Relaxed structures from a DFT study of these cases:
- an N dangling bond (backed by two Al and one Ga) with added F near the interface of SiO2 on the polar faces of Al0.25Ga0.75N
- an N dangling bond (backed by two Al and one Ga) near the interface of SiO2 on the polar faces of Al0.25Ga0.75N

They can include metastable forms and reference structures, such as a clean host or a free molecule. Learned potentials proposed many of the starting structures, and made any amorphous part.

A periodic cell (Al20FGa59H5N75O73Si33, charge -1, net moment 1 μB), relaxed in r2SCAN:
266
Lattice="11.4786 0 0 -0.4415 11.4701 0 0.8757 -0.6175 24.9292" pbc="T T T"
N 2.351 8.818 0.479
N 8.424 7.138 0.612
N 4.654 11.056 0.604
N 9.418 4.149 0.709
N 5.43 7.922 0.743
N 6.238 4.865 0.785
N 3.325 5.706 0.755
N 0.21 6.43 0.754
N 1.912 0.411 0.884
N 7.247 1.89 0.894
N 1.053 3.381 0.871
N 7.791 10.3 0.887
N 10.4 1.144 0.971
N 4.143 2.678 0.963
Ga 10.276 7.695 1.127
N 10.796 9.564 1.099
Ga 4.13 9.289 1.236
Ga 3.773 0.834 1.321
Ga 8.022 5.386 1.287
Ga 1.953 7.02 1.298
Al 1.106 10.059 1.274
Ga 6.814 0.07 1.373
Ga 9.033 2.395 1.428
Ga 2.805 3.967 1.438
Ga 11.174 4.695 1.357
Al 5.041 6.165 1.407
Ga 7.22 8.485 1.354
Al 9.495 10.863 1.441
Al 0.624 1.647 1.481
Ga 5.919 3.148 1.518
N 10.293 7.714 3.225
N 1.141 9.986 3.222
N 6.791 0.087 3.329
N 3.748 0.851 3.303
N 0.651 1.642 3.346
N 11.187 4.684 3.309
N 8.046 5.434 3.285
N 5.026 6.214 3.313
N 1.999 7.012 3.29
N 7.172 8.485 3.309
N 4.13 9.226 3.253
N 9.451 10.806 3.336
N 8.99 2.404 3.376
N 5.923 3.197 3.437
N 2.827 3.993 3.38
Ga 10.799 9.494 3.838
Ga 1.972 0.324 3.889
Ga 10.344 1.124 3.941
Ga 9.409 4.209 3.942
Al 6.335 4.969 3.942
Al 3.281 5.745 3.925
Ga 0.176 6.489 3.87
Ga 8.541 7.219 3.894
Al 5.441 7.986 3.891
Al 2.407 8.759 3.899
Ga 7.678 10.271 3.934
Ga 4.591 11.017 3.934
Ga 7.227 1.87 3.982
Ga 4.137 2.648 3.958
Ga 1.049 3.436 3.958
N 1.955 0.342 5.84
N 6.337 4.972 5.841
N 3.247 5.756 5.832
N 5.426 8.027 5.808
N 2.421 8.741 5.833
N 10.792 9.517 5.815
N 10.336 1.115 5.883
N 7.206 1.839 5.924
N 4.128 2.649 5.903
N 1.01 3.445 5.894
N 9.458 4.214 5.896
N 0.202 6.452 5.864
N 8.538 7.247 5.865
N 7.638 10.312 5.9
N 4.614 11.01 5.908
Al 1.939 6.986 6.427
Al 6.78 0.088 6.497
Ga 3.713 0.84 6.489
Ga 0.632 1.623 6.479
Ga 8.996 2.398 6.464
Ga 5.911 3.186 6.497
Ga 2.794 3.96 6.462
Al 11.199 4.702 6.458
Ga 8.095 5.467 6.522
Ga 5.023 6.248 6.513
Ga 10.32 7.748 6.454
Ga 7.193 8.507 6.503
Al 4.155 9.258 6.467
Ga 1.068 10.033 6.459
Ga 9.45 10.78 6.451
N 11.198 4.672 8.347
N 1.942 6.968 8.335
N 6.772 0.111 8.398
N 3.683 0.889 8.448
N 0.662 1.58 8.428
N 8.987 2.385 8.388
N 2.821 3.923 8.4
N 10.291 7.778 8.414
N 4.19 9.237 8.386
N 1.082 10.1 8.435
N 9.453 10.771 8.398
N 5.876 3.229 8.456
N 8.046 5.449 8.482
N 5.07 6.251 8.514
N 7.146 8.485 8.477
Al 4.126 2.679 8.944
Ga 0.131 6.47 8.941
Ga 2.391 8.765 8.928
Ga 10.322 1.107 8.978
Ga 7.218 1.913 9.031
Ga 1.043 3.393 9.039
Ga 9.429 4.168 9.013
Ga 3.282 5.689 9.034
Ga 7.672 10.285 9.007
Ga 4.571 11.05 9.037
Al 1.969 0.375 9.06
Al 6.329 4.954 9.134
Ga 8.53 7.247 9.106
Ga 10.794 9.542 9.077
Al 5.435 8.013 9.158
N 4.089 2.735 10.779
N 10.307 1.127 10.888
N 9.442 4.105 10.923
N 0.163 6.495 10.869
N 2.371 8.693 10.872
N 7.702 10.295 10.932
N 1.997 0.402 11.012
N 7.258 1.922 10.989
N 0.999 3.312 10.987
N 3.206 5.725 11.021
N 4.54 11.033 11.027
N 6.317 4.936 11.097
N 8.548 7.251 11.055
N 10.841 9.588 11.082
Al 1.883 6.96 11.193
N 5.352 8.086 11.157
Ga 6.801 0.117 11.528
Ga 3.81 1.012 11.532
Ga 11.205 4.677 11.507
Ga 9.444 10.836 11.528
Al 0.556 1.546 11.574
Al 9.025 2.377 11.562
Ga 5.818 3.086 11.574
Ga 8.165 5.408 11.64
Ga 1.189 10.065 11.596
Ga 2.753 3.896 11.653
Ga 10.347 7.749 11.741
Ga 7.229 8.545 11.697
Al 3.953 9.349 11.655
Ga 4.974 6.218 11.79
O 5.013 1.943 13.022
O 2.636 9.827 13.106
O 11.709 0.965 13.197
H 2.797 3.782 13.172
O 6.949 -0.052 13.302
O 9.304 2.136 13.255
O 11.386 5.129 13.251
H 10.569 7.872 13.251
O 8.679 5.204 13.353
O 7.523 8.921 13.472
O 4.943 6.017 13.615
O 9.085 11.04 13.773
Si 10.287 1.086 13.971
Si 7.5 10.418 14.057
Si 10.07 5.232 14.159
O 3.18 7.696 14.485
Si 5.159 2.263 14.626
Si 2.98 9.289 14.65
O 6.351 3.396 14.691
Si 4.051 6.376 14.907
O 4.412 9.986 14.864
O 10.052 6.584 15.088
O 3.704 2.738 15.156
O 10.138 4.03 15.227
O 2.925 5.243 15.226
O 5.554 0.999 15.54
O 10.594 1.473 15.509
O 6.898 10.484 15.574
O 1.117 3.231 15.691
Si 2.645 3.762 15.827
O 7.669 5.66 15.767
O 1.932 9.554 15.847
Si 5.339 10.899 15.833
Si 11.028 2.97 16.022
Si 7.057 4.139 15.965
Si 8.895 6.706 16.19
O 4.922 6.678 16.276
O 8.649 8.308 16.482
O 10.962 9.654 16.604
O 8.069 3.105 16.69
O 5.814 4.341 16.995
Si 0.991 9.388 17.179
Si 9.508 9.426 17.311
O 4.801 10.555 17.309
O 2.906 3.813 17.399
O 10.552 3.091 17.578
Si 5.491 5.823 17.566
O 9.401 6.132 17.611
O 8.665 10.795 17.566
O 1.1 7.921 17.904
Si 8.98 3.027 18.041
O 6.839 6.336 18.332
O 1.431 10.525 18.27
O 4.339 5.673 18.675
O 8.757 1.634 18.807
Si 3.104 4.622 18.764
Si 8.334 5.832 18.797
O 9.924 8.977 18.811
Si 8.466 0.057 18.89
Si 4.91 10.988 18.868
O 8.48 4.225 19.032
O 1.806 5.543 19.049
O 6.902 -0.162 19.07
O 4.515 0.894 19.105
Si 1.335 7.075 19.307
Si 1.698 -0.354 19.792
O 3.448 3.438 19.799
O 4.422 9.71 19.753
O 2.12 1.201 19.943
Si 3.615 1.854 20.08
O 8.759 6.704 20.053
O 2.526 7.848 20.083
O 11.462 6.903 20.19
Si 9.957 9.875 20.175
O 8.677 10.846 20.207
O 11.209 10.888 20.231
Si 3.268 9.129 20.745
Si 10.04 7.137 20.948
O 2.179 10.324 20.852
O 9.986 8.732 21.295
O 4.362 1.861 21.506
O 5.88 -0.258 22.064
O 9.777 6.281 22.279
O 3.729 8.746 22.252
Si 5.284 1.128 22.599
O 1.844 7.191 23.133
O 5.357 4.163 23.242
O 6.163 8.615 23.224
O 11.444 4.36 23.315
O 6.443 1.921 23.408
O 10.323 1.906 23.379
O 8.776 3.966 23.391
O 2.766 4.634 23.427
O 1.597 0.821 23.489
O 7.501 6.235 23.521
Ga 6.086 10.363 23.521
O 8.275 -0.567 23.586
O 4.745 6.587 23.567
Si 2.817 8.348 23.566
O 8.714 8.337 23.566
O 4.174 0.566 23.719
Ga 1.214 5.596 23.725
Si 9.156 6.792 23.708
Si 10.234 3.445 23.812
Ga 7.026 3.729 23.756
O 2.031 9.788 23.753
O 10.413 10.3 23.773
Ga 11.34 0.562 23.924
Si 4.223 5.062 23.874
Si 6.239 7.199 23.883
Si 2.753 -0.112 24.049
F 10.938 7.279 24.013
Si 8.909 9.83 24.051
H 8.081 1.251 24.797
H 1.967 2.771 24.774
H 5.13 2.107 24.878

A periodic cell (Al20FGa59H5N75O73Si33, net moment 2 μB), relaxed in r2SCAN:
266
Lattice="11.4786 0 0 -0.4415 11.4701 0 0.8757 -0.6175 24.9292" pbc="T T T"
N 2.366 8.822 0.46
N 8.503 7.186 0.615
N 4.663 11.078 0.6
N 9.453 4.18 0.707
N 0.244 6.434 0.735
N 5.459 7.958 0.73
N 6.318 4.985 0.843
N 3.372 5.713 0.775
N 1.919 0.406 0.886
N 7.265 1.938 0.857
N 4.177 2.695 0.89
N 1.082 3.383 0.876
N 7.808 10.344 0.879
N 10.411 1.146 0.963
N 10.815 9.586 1.137
Ga 10.343 7.716 1.197
Ga 4.143 9.315 1.242
Ga 3.784 0.859 1.313
Ga 1.984 7.027 1.305
Al 1.126 10.06 1.305
Ga 6.826 0.118 1.368
Ga 9.056 2.418 1.426
Ga 2.836 3.964 1.448
Ga 11.21 4.701 1.375
Ga 8.114 5.441 1.356
Ga 7.255 8.527 1.362
Al 0.634 1.651 1.487
Ga 5.948 3.212 1.454
Al 5.065 6.226 1.461
Al 9.506 10.88 1.471
N 10.327 7.723 3.244
N 4.153 9.245 3.247
N 1.169 9.998 3.236
N 6.809 0.115 3.316
N 3.766 0.877 3.285
N 0.669 1.653 3.346
N 11.219 4.697 3.316
N 8.09 5.463 3.314
N 5.049 6.245 3.339
N 2.025 7.024 3.287
N 7.199 8.506 3.307
N 9.014 2.425 3.368
N 5.946 3.231 3.386
N 2.856 4.005 3.376
N 9.47 10.82 3.351
Ga 1.995 0.342 3.899
Al 6.363 4.989 3.949
Al 3.303 5.758 3.94
Ga 0.208 6.497 3.899
Ga 8.57 7.249 3.928
Al 5.467 8.015 3.913
Al 2.433 8.77 3.915
Ga 10.825 9.513 3.863
Ga 7.692 10.299 3.947
Ga 4.61 11.043 3.933
Ga 10.362 1.141 3.956
Ga 7.242 1.902 3.973
Ga 4.173 2.668 3.956
Ga 1.077 3.442 3.97
Ga 9.444 4.22 3.966
N 1.976 0.355 5.842
N 6.36 4.984 5.841
N 3.266 5.766 5.838
N 5.449 8.045 5.816
N 2.443 8.751 5.838
N 10.813 9.529 5.825
N 10.354 1.129 5.889
N 7.223 1.857 5.912
N 4.153 2.662 5.895
N 1.032 3.456 5.898
N 9.482 4.226 5.906
N 0.224 6.463 5.875
N 8.56 7.265 5.881
N 7.654 10.329 5.902
N 4.632 11.025 5.9
Al 1.962 6.995 6.445
Al 6.796 0.107 6.502
Ga 3.733 0.856 6.496
Ga 0.652 1.635 6.493
Ga 9.012 2.409 6.477
Ga 5.932 3.2 6.508
Ga 2.817 3.968 6.473
Al 11.223 4.71 6.477
Ga 8.116 5.479 6.536
Ga 5.045 6.26 6.523
Ga 10.345 7.761 6.478
Ga 7.212 8.524 6.523
Al 4.175 9.273 6.478
Ga 1.09 10.046 6.473
Ga 9.469 10.793 6.465
N 1.958 6.974 8.343
N 6.787 0.122 8.399
N 3.698 0.899 8.448
N 0.678 1.587 8.435
N 9.001 2.392 8.395
N 2.837 3.929 8.406
N 11.216 4.68 8.36
N 10.311 7.785 8.428
N 4.206 9.247 8.389
N 1.098 10.109 8.441
N 9.468 10.778 8.405
N 5.892 3.237 8.459
N 8.063 5.457 8.489
N 5.087 6.258 8.515
N 7.163 8.494 8.487
Ga 2.407 8.772 8.937
Ga 10.337 1.113 8.991
Ga 7.232 1.921 9.043
Al 4.142 2.686 8.955
Ga 9.445 4.175 9.027
Ga 3.298 5.695 9.045
Ga 0.149 6.476 8.963
Ga 7.686 10.296 9.019
Ga 4.585 11.059 9.046
Al 1.985 0.382 9.073
Ga 1.059 3.399 9.055
Al 6.345 4.962 9.143
Ga 8.547 7.254 9.12
Ga 10.811 9.551 9.095
Al 5.449 8.02 9.165
N 4.101 2.738 10.786
N 10.317 1.129 10.896
N 9.453 4.108 10.934
N 0.178 6.497 10.889
N 2.382 8.695 10.871
N 7.713 10.299 10.94
N 2.01 0.405 11.021
N 7.266 1.924 10.998
N 1.01 3.313 11
N 3.219 5.728 11.026
N 4.549 11.035 11.029
N 6.328 4.938 11.1
N 8.561 7.252 11.063
N 10.852 9.589 11.095
Al 1.899 6.964 11.209
N 5.363 8.086 11.158
Ga 6.809 0.118 11.537
Ga 3.821 1.016 11.549
Ga 11.216 4.678 11.526
Ga 9.454 10.838 11.545
Al 0.565 1.545 11.589
Al 9.035 2.379 11.572
Ga 5.827 3.088 11.581
Ga 8.173 5.41 11.65
Ga 1.201 10.067 11.61
Ga 2.766 3.899 11.661
Ga 7.238 8.544 11.699
Al 3.965 9.348 11.652
Ga 4.987 6.219 11.797
Ga 10.358 7.751 11.759
O 5.002 1.918 13.023
O 2.617 9.811 13.101
O 11.707 0.946 13.204
H 2.814 3.786 13.178
O 6.94 -0.061 13.31
O 9.306 2.124 13.264
O 11.373 5.12 13.274
H 10.568 7.869 13.272
O 8.665 5.195 13.366
O 7.518 8.909 13.473
O 4.953 6.002 13.62
O 9.077 11.027 13.774
Si 10.284 1.07 13.978
Si 7.491 10.403 14.059
Si 10.053 5.214 14.176
O 3.171 7.665 14.479
Si 5.135 2.228 14.631
Si 2.95 9.255 14.638
O 6.326 3.359 14.708
Si 4.05 6.349 14.906
O 4.38 9.954 14.857
O 10.03 6.557 15.119
O 3.677 2.702 15.152
O 10.111 4.004 15.236
O 2.921 5.216 15.213
O 5.52 0.963 15.547
O 10.585 1.447 15.518
O 6.874 10.455 15.571
O 1.096 3.218 15.683
Si 2.626 3.738 15.81
O 7.654 5.6 15.798
O 1.867 9.504 15.809
Si 5.313 10.861 15.821
Si 11.011 2.948 16.026
Si 7.039 4.081 15.988
Si 8.862 6.663 16.212
O 4.912 6.635 16.287
O 8.568 8.259 16.478
O 10.881 9.591 16.595
O 8.049 3.035 16.698
O 5.803 4.294 17.026
Si 0.921 9.327 17.132
Si 9.427 9.373 17.304
O 4.769 10.497 17.295
O 2.887 3.795 17.384
O 10.539 3.064 17.583
Si 5.479 5.783 17.579
O 9.375 6.125 17.649
O 8.596 10.747 17.574
O 1.049 7.868 17.869
Si 8.969 2.975 18.044
O 1.362 10.457 18.225
O 6.818 6.296 18.368
Si 3.071 4.607 18.745
O 4.318 5.64 18.687
O 8.771 1.586 18.824
Si 8.311 5.779 18.822
O 9.823 8.901 18.806
Si 4.845 10.987 18.831
Si 8.402 0.026 18.89
O 4.413 0.881 19.027
O 8.454 4.171 19.028
O 1.78 5.529 19.042
O 6.822 -0.106 19.053
Si 1.299 7.056 19.28
Si 1.584 -0.393 19.717
O 1.959 1.181 19.775
O 3.371 3.41 19.788
O 4.361 9.745 19.773
Si 3.448 1.81 19.958
O 8.739 6.579 20.134
O 2.472 7.858 20.065
O 11.438 6.885 20.182
Si 9.858 9.817 20.155
O 8.565 10.77 20.209
O 11.105 10.837 20.173
Si 3.183 9.151 20.727
O 2.088 10.347 20.813
Si 10.032 7.098 20.954
O 9.921 8.69 21.292
O 4.052 1.682 21.451
O 5.917 -0.286 22.004
O 3.631 8.797 22.258
Si 5.056 0.983 22.448
O 9.87 6.31 22.356
O 6.253 1.871 23.119
O 1.874 7.11 23.131
O 6.072 8.621 23.197
O 8.861 3.955 23.314
O 11.533 4.317 23.303
O 10.329 1.909 23.399
O 5.5 3.984 23.415
O 2.882 4.521 23.431
O 1.592 0.817 23.495
O 7.533 6.245 23.514
O 4.865 6.448 23.507
Ga 6.04 10.366 23.547
O 8.213 -0.536 23.595
Si 2.744 8.347 23.57
O 8.613 8.368 23.585
O 4.137 0.36 23.659
Ga 1.336 5.494 23.727
O 10.361 10.327 23.679
Si 10.291 3.45 23.813
Ga 7.232 4.369 23.823
Si 9.343 6.939 23.757
O 1.874 9.728 23.796
Ga 11.333 0.557 23.919
Si 4.318 4.969 23.918
Si 6.254 7.231 23.883
F 10.935 7.556 24.023
Si 8.876 9.88 24.04
Si 2.68 -0.181 24.064
H 8.148 1.295 24.761
H 5.136 2.139 24.804
H 1.993 2.76 24.78

A periodic cell (Al20FGa59H5N75O73Si33), relaxed in r2SCAN:
266
Lattice="11.4786 0 0 -0.4415 11.4701 0 0.8757 -0.6175 24.9292" pbc="T T T"
N 2.306 8.803 0.447
N 8.485 7.175 0.502
N 4.599 11.043 0.595
N 9.401 4.157 0.686
N 3.299 5.701 0.738
N 0.16 6.437 0.707
N 5.417 7.918 0.696
N 1.034 3.378 0.848
N 6.235 4.881 0.752
N 7.781 10.319 0.827
N 1.875 0.406 0.861
N 10.371 1.126 0.911
N 7.22 1.899 0.865
N 10.739 9.501 0.945
N 4.13 2.682 0.955
Ga 4.091 9.279 1.229
Al 1.082 10.052 1.244
Ga 6.78 0.075 1.329
Ga 3.737 0.837 1.315
Ga 11.158 4.682 1.339
Ga 8.018 5.397 1.256
Ga 1.921 7.013 1.279
Ga 10.262 7.621 1.308
Ga 7.215 8.512 1.308
Ga 9.009 2.387 1.397
Ga 2.784 3.959 1.434
Al 5.02 6.161 1.389
Al 9.456 10.867 1.424
Al 0.59 1.641 1.452
Ga 5.904 3.158 1.504
N 8.03 5.436 3.248
N 4.101 9.213 3.229
N 1.091 9.968 3.177
N 6.772 0.076 3.29
N 3.72 0.842 3.288
N 0.623 1.632 3.317
N 8.973 2.393 3.344
N 11.17 4.674 3.287
N 5.006 6.207 3.288
N 1.968 6.998 3.266
N 10.266 7.686 3.265
N 7.157 8.475 3.26
N 9.447 10.782 3.297
N 5.906 3.193 3.416
N 2.806 3.985 3.368
Ga 1.942 0.313 3.873
Ga 10.324 1.113 3.928
Ga 9.39 4.197 3.926
Al 6.316 4.962 3.928
Al 3.262 5.736 3.916
Ga 0.169 6.456 3.899
Ga 8.497 7.205 3.916
Al 5.421 7.978 3.872
Al 2.374 8.749 3.882
Ga 10.778 9.485 3.866
Ga 7.657 10.265 3.913
Ga 4.572 11.01 3.917
Ga 7.208 1.859 3.964
Ga 4.119 2.64 3.95
Ga 1.03 3.42 3.95
N 1.936 0.328 5.821
N 6.324 4.963 5.823
N 3.232 5.747 5.818
N 5.413 8.018 5.785
N 2.4 8.731 5.81
N 10.774 9.503 5.813
N 10.318 1.102 5.863
N 7.191 1.829 5.902
N 4.113 2.639 5.89
N 0.993 3.433 5.882
N 9.442 4.205 5.875
N 0.188 6.438 5.867
N 8.517 7.236 5.864
N 7.623 10.301 5.872
N 4.599 10.999 5.885
Al 1.929 6.975 6.43
Al 6.765 0.079 6.485
Ga 3.697 0.83 6.479
Ga 0.616 1.611 6.474
Ga 8.98 2.388 6.458
Ga 5.897 3.176 6.492
Ga 2.78 3.95 6.46
Al 11.182 4.684 6.463
Ga 8.078 5.451 6.527
Ga 5.011 6.238 6.509
Ga 10.302 7.734 6.464
Ga 7.172 8.501 6.505
Al 4.139 9.247 6.454
Ga 1.055 10.022 6.46
Ga 9.431 10.772 6.451
N 11.185 4.659 8.346
N 1.932 6.955 8.33
N 6.763 0.1 8.382
N 3.673 0.878 8.436
N 0.652 1.569 8.418
N 8.979 2.377 8.378
N 5.867 3.22 8.447
N 2.812 3.912 8.396
N 10.28 7.765 8.412
N 4.178 9.225 8.37
N 1.069 10.086 8.425
N 9.441 10.76 8.388
N 8.038 5.436 8.478
N 5.062 6.239 8.505
N 7.134 8.476 8.47
Al 4.118 2.668 8.945
Ga 0.121 6.456 8.947
Ga 2.382 8.752 8.926
Ga 10.311 1.095 8.979
Ga 7.21 1.902 9.028
Ga 1.034 3.383 9.042
Ga 9.419 4.157 9.027
Ga 3.276 5.677 9.039
Ga 7.661 10.276 9.009
Ga 4.563 11.036 9.03
Al 1.958 0.361 9.052
Al 6.322 4.943 9.14
Ga 8.517 7.234 9.11
Ga 10.78 9.531 9.082
Al 5.423 8.002 9.157
N 4.089 2.721 10.783
N 10.304 1.113 10.883
N 9.437 4.097 10.938
N 0.156 6.484 10.87
N 2.364 8.68 10.864
N 7.698 10.286 10.927
N 1.993 0.383 11.001
N 7.259 1.91 10.978
N 0.996 3.302 10.988
N 3.206 5.715 11.026
N 4.536 11.018 11.022
N 6.32 4.926 11.101
N 8.539 7.24 11.051
N 10.832 9.574 11.082
Al 1.877 6.946 11.197
N 5.346 8.075 11.151
Ga 6.798 0.109 11.527
Ga 3.804 0.995 11.506
Ga 11.203 4.667 11.526
Ga 9.438 10.827 11.545
Al 0.554 1.534 11.566
Al 9.024 2.362 11.564
Ga 5.824 3.078 11.585
Ga 1.182 10.047 11.587
Ga 2.752 3.884 11.662
Ga 8.166 5.403 11.668
Ga 10.334 7.735 11.748
Ga 7.222 8.536 11.694
Al 3.946 9.332 11.664
Ga 4.979 6.21 11.805
O 5.083 1.986 13.039
O 2.67 9.762 13.109
O 11.72 0.947 13.184
H 2.801 3.773 13.18
O 6.954 -0.064 13.298
O 9.315 2.126 13.257
O 11.406 5.14 13.263
H 10.543 7.853 13.261
O 8.71 5.266 13.382
O 7.53 8.911 13.463
O 4.995 6.029 13.63
O 9.096 11.031 13.749
Si 10.304 1.078 13.968
Si 7.509 10.406 14.049
Si 10.101 5.242 14.191
Si 5.222 2.291 14.646
O 3.295 7.714 14.601
Si 3.014 9.294 14.681
O 6.401 3.432 14.762
O 4.399 10.074 14.898
Si 4.148 6.37 14.96
O 3.751 2.739 15.154
O 10.165 4.001 15.22
O 2.998 5.25 15.249
O 10.12 6.555 15.178
O 10.639 1.46 15.501
O 5.636 1.038 15.567
O 6.927 10.477 15.569
O 1.167 3.241 15.68
Si 2.698 3.764 15.826
O 1.906 9.552 15.829
O 7.77 5.605 15.89
Si 5.383 10.934 15.852
Si 11.08 2.957 16.012
Si 7.136 4.091 16.061
O 5.053 6.607 16.326
Si 8.968 6.681 16.288
O 8.66 8.28 16.515
O 8.144 3.022 16.738
O 10.941 9.672 16.65
O 5.93 4.291 17.133
Si 0.985 9.402 17.174
O 4.88 10.587 17.339
O 2.974 3.8 17.396
Si 9.492 9.407 17.352
O 10.635 3.074 17.577
O 8.633 10.761 17.624
Si 5.596 5.788 17.656
O 9.48 6.194 17.747
O 1.081 7.941 17.915
Si 9.077 2.981 18.075
O 1.458 10.541 18.249
O 6.927 6.3 18.481
O 4.393 5.662 18.717
Si 3.139 4.63 18.751
Si 5.38 -0.435 18.892
O 8.892 1.604 18.876
Si 8.435 5.796 18.922
O 9.89 8.925 18.852
Si 8.487 0.052 18.954
O 1.836 5.558 18.988
O 6.911 -0.055 19.147
O 4.501 0.917 19.11
O 8.582 4.182 19.062
Si 1.386 7.082 19.287
Si 1.7 -0.354 19.769
O 3.413 3.457 19.815
O 4.459 9.747 19.769
O 2.107 1.201 19.953
O 2.603 7.845 20.023
Si 3.592 1.874 20.075
Si 9.965 9.854 20.193
O 11.205 10.881 20.186
O 8.903 6.511 20.289
O 11.575 6.897 20.271
O 8.666 10.797 20.266
Si 3.288 9.137 20.714
O 2.171 10.303 20.828
Si 10.188 7.136 21.06
O 10.051 8.728 21.327
O 4.336 1.902 21.505
O 5.78 -0.258 22.063
O 3.7 8.704 22.228
Si 5.248 1.156 22.586
O 10.102 6.471 22.568
O 1.735 7.202 23.115
O 5.366 4.19 23.232
O 6.134 8.619 23.17
O 11.479 4.293 23.279
O 6.444 1.931 23.369
O 10.204 1.939 23.37
O 8.779 4.111 23.385
O 2.76 4.61 23.4
O 7.404 6.251 23.411
O 1.56 0.843 23.474
O 4.666 6.593 23.549
Si 2.763 8.34 23.524
Ga 5.958 10.353 23.52
O 10.24 10.445 23.511
O 8.126 -0.558 23.608
O 8.704 8.344 23.554
O 4.139 0.637 23.733
Ga 7.026 3.707 23.728
Ga 1.219 5.554 23.676
Si 8.959 6.766 23.68
O 2.053 9.818 23.707
Si 10.21 3.477 23.794
Si 6.144 7.218 23.847
Ga 11.286 0.613 23.852
Si 4.207 5.049 23.863
Si 2.728 -0.083 24.025
Si 8.83 9.879 23.971
F 11.434 8.513 24.453
H 8.051 1.251 24.768
H 1.952 2.764 24.752
H 5.098 2.105 24.871
